Crystal & Symmetry & Case & Theory & Remark & Result \\
\hline
amorphous HfO2 on amorphous InGa3Zn2O8 & - & O atom (bonded to 1 N at 1.49 Å, 1 Ga at 1.91 Å and 1 Zn at 2.19 Å; bonded to the added N; 6.0 Å into the amorphous InGa3Zn2O8 from the other interface) at an O vacancy with added N (charge +1; 6.7 Å into the amorphous InGa3Zn2O8 from the interface) in a stack & DFT-HSE06 & one small model of the interface; includes a wider rearrangement of the stack & IAO atomic charge of oxygen in the electronic ground state -0.55 e \\
Ru(0001), with a quarter layer of O in hcp hollows (2×2) & - & recoil ejection of O from the surface, kick along the outward normal to the O atom, which has 3 O-Ru bonds to the surface and is outermost, 1.01 nm² cell at 0 K & r²SCAN molecular dynamics & not checked against measurements & outward kinetic energy of escaped oxygen (estimated, 6.322 eV recoil) 0.19 eV; outward kinetic energy of escaped oxygen (estimated, 8.669 eV recoil) 2.59 eV \\
bare (111)-oriented aluminum surface & - & ordered monolayer of the thiol C11H22S (R-SH → RS* + ½ H2, R = undec-10-enyl), 4.15 molecules per nm², 2 per cell & optB88-vdW on rev-vdW-DF2 geometries & not checked against measurements; noisy by about 0.05 eV & bare-substrate work function 4.21 eV \\
InGaZnO$_{4}$ & No. 10 & Si$_{\mathrm{Ga}}$-V$_{\mathrm{In}}$ associate, with its cations ordered, on the In site with 6 O neighbours at a mean 2.19 Å, net spin 1 μB at charge -1 and 0 μB at charge -2 & DFT-HSE06 & such barriers missed their lab check, and real ones can be far lower & classical barrier for electron capture at charge state -1 (configuration-coordinate diagram) 0.05 eV \\
Al(CH3)3 adsorbed on Rh(111) precovered with 2.5 Me-amd per nm² & - & 1.57 nm² cell, Me-amd: N,N'-dimethylacetamidinate & rev-vdW-DF2 & an adsorbed state may be short-lived & minimum bond length from adsorbed-species aluminum to surface rhodium 2.42 Å; minimum bond length from adsorbed-species carbon to surface rhodium 2.17 Å; longest aluminum-carbon bond length in the adsorbate 2.31 Å \\
cubic ZnTe & - & V$_{\mathrm{Zn}}$ center, net spin 1 μB at charge -1 and 0 μB at charge -2 & DD-r²SCAN & - & charge-state transition level (−1/−2) referenced to the VBM 0.55 eV; charge-state transition level (−1/−2) under the CBM 1.94 eV \\
H-terminated Ge(110) & - & reaction H* + H* → H2(g) (recombinative desorption) at two top atoms that face each other across a trough (Ge-H and Sn-H), 1.36 nm² cell & transition-state theory on RPBE//r²SCAN+rVV10 & r2SCAN+rVV10 missed its lab check on barriers & log10[k(300 °C)/s⁻¹] 5.7; log10[k(400 °C)/s⁻¹] 7.1; log10[k(500 °C)/s⁻¹] 8.0 \\
amorphous Ga-Zn-O with Ga:Zn = 1:1 & - & Zn atom (bonded to 5 O at 1.92 to 2.32 Å), defect-free, quenched sample 4 & r²SCAN with semicore states & such values missed their lab check; a learned potential made the glass; the sign means little, as η is near 1 & QCC C_Q for Zn-67 -20.1 MHz \\
gaseous InMe2(OSiMe3) & - & name: dimethyl(trimethylsiloxo)indium & binary-encounter-Bethe (BEB) theory on Hartree-Fock orbitals with an ωB97M-V threshold & not checked against measurements & Maxwellian-averaged ionization rate coefficient at an electron temperature of 2 eV 5.6e-16 m³/s; Maxwellian-averaged ionization rate coefficient at an electron temperature of 3 eV 4.5e-15 m³/s \\
amorphous phase of In-Ga-Zn-O with 3:1:1 cation stoichiometry & - & O atom (bonded to 2 In and 2 Ga; 3.38 Å from the defect) at an O vacancy (charge +2; the missing O was bonded to 2 In and 1 Ga; nearest metals Ga at 1.7 Å, In at 2.1 Å, In at 2.3 Å, In at 3.2 Å and Ga at 3.3 Å) & DFT-r2SCAN & not checked against measurements; a learned potential made the glass; without the cell's charged background, about 0.2 eV higher per unit of positive charge; with the core hole its sign may differ & initial-state O 1s core-level binding energy shift relative to the O average in the defect-free film 0.19 eV; O 1s binding energy shift in the initial-state approximation, relative to the same atom without the defect -0.07 eV \\
reaction SiH3CH3* → CH3* + SiH3* on Ni/Si-terminated NiSi(111) precovered with 1.9 dmap per nm² & - & 1.54 nm² cell, dmap: 1-dimethylamino-2-propoxide & r²SCAN+rVV10//rev-vdW-DF2 & not checked against measurements; an adsorbed state may be short-lived; the layer has a lower arrangement that the search missed & reaction energy with each species adsorbed separately -1.43 eV \\
interstitial O near the interface of amorphous HfO2 on amorphous SiO2 & - & 5.0 Å into the amorphous SiO2 from interface 1, bonded to 1 O + 1 Si at charge 0, bonded to 2 Si at charge -2 & DFT-HSE06 & one site in one model & net spin moment, q = -2 0.00 Bohr magnetons; shortest bond distance from the O atom, to a neighbouring Si, charge state -2 1.624 Å; IAO partial charge on O (charge state -2) -0.95 e \\
Os & No. 194 & vacancy-assisted rhodium migration, on Os's site, paired with a vacancy of Os & DFT-r2SCAN & this method missed its lab check on differences between solutes & intrinsic diffusion activation energy (equilibrium vacancies) 6.30 eV; activation energy for diffusion with a frozen-in vacancy concentration 3.02 eV \\
Si4O5N2 on Si(001) & - & O vacancy with added H (charge -1; 2.1 Å into the amorphous Si4O5N2 from the interface; nearest its centre are Si at 0.6 Å, O at 1.5 Å and O at 1.5 Å) in a stack & PBEsol on HSE06 geometries & atoms' shifts narrowly missed their lab check; one small model of the interface & defect-induced Si 2p core-level binding energy shift (initial-state approximation, single atom at 3.2 Å from the defect centre, lower-valued of 2 groups there) -1.73 eV; defect-induced initial-state Si 2p binding-energy shift for one atom 3.2 Å from the defect center (higher-valued of 2 site types at that distance) -0.30 eV; defect-induced initial-state ΔE$_{B}$(O 1s) for one atom at a distance of 3.7 Å from the defect center -0.16 eV; defect-induced O 1s core-level binding energy shift (initial-state approximation, single atom at 3.8 Å from the defect centre, lower-valued of 2 groups there) -0.30 eV; defect-induced initial-state O 1s binding-energy shift for one atom 3.8 Å from the defect center (higher-valued of 2 site types at that distance) -0.20 eV; defect-induced initial-state ΔE$_{B}$(N 1s) for one atom at a distance of 4.2 Å from the defect center -0.21 eV \\
stibnite Sb$_{2}$S$_{3}$ & - & C$_{\mathrm{i}}$ center, with the pure elements as reservoirs & rev-vdW-DF2 with HSE06 band edges & a lower state may be missing; not checked against measurements & E$_{form}$ (E$_{F}$ at midgap) 2.84 eV; lowest-formation-energy charge state at midgap 2 e \\
wurtzite AlN & P63mc & Ca on Al's site next to Mg on Al's site, charge -1, spin 1/2, about Cs symmetry, nucleus: Mg with 4 N at 2.00 to 2.08 Å, part of the defect, 2.08 Å from the atom with the most spin & DFT-HSE06 & the isotropic part lacks core polarization & ²⁵Mg isotropic hyperfine coupling constant 3.19 MHz; b(²⁵Mg) = (A∥ − a)/2 -0.37 MHz \\